We ran r2SCAN+rVV10 on tetragonal RbNa2AsS4 in #121 and found that its S-site Vzz is 22.1 ×10²¹ V/m², its electric field gradient asymmetry η at the sulfur nucleus is 0.02, its absolute value of eQV_zz/h at the sulfur nucleus is 37.0 MHz and its position of the highest-frequency peak in the sulfur NQR spectrum is 18.5 MHz.
When YOS in Cmce is calculated with r2SCAN meta-GGA, the Y-site Vzz is 6.56 ×10²¹ V/m², the electric field gradient asymmetry η at the yttrium nucleus is 0.56, the O-site Vzz is 1.01 ×10²¹ V/m², the electric field gradient asymmetry η at the oxygen nucleus is 0.87, the absolute value of eQV_zz/h at the oxygen nucleus is 0.626 MHz and the position of the highest-frequency peak in the oxygen NQR spectrum is 0.169 MHz.
We ran r2SCAN+rVV10 on trigonal calcium antimonide in #164 and found that its Sb-site Vzz is 1.27 ×10²¹ V/m², its electric field gradient asymmetry η at the antimony nucleus is 0.00, its absolute value of eQV_zz/h at the antimony nucleus is 16.7 MHz and its position of the highest-frequency peak in the antimony NQR spectrum is 5.00 MHz.
We ran r2SCAN+U+rVV10 on tetragonal Rb3CuBr5 in #97 and found that its Cu-site Vzz is -16.4 ×10²¹ V/m², its electric field gradient asymmetry η at the copper nucleus is 0.04, its absolute value of eQV_zz/h at the copper nucleus is 87.3 MHz and its position of the highest-frequency peak in the copper NQR spectrum is 43.7 MHz.